YSc8 (#139), (1 1 0) surface plane, 20.7 Å film | HSE06 hybrid DFT | calculated energy gap: 0.00 eV